Formula & Space group & Case & Method & Median mean free path (MFP) of heat-conducting phonons [nm] & Median v_g of heat-carrying phonons [km s⁻¹] & Median relaxation time τ of the heat carriers [ps] \\
\hline
orthorhombic Ba₄Mn₃O₇(BO₃) & Amm2 & at 300 K & r2SCAN+U & 2.4 & 2.3 & 1.1 \\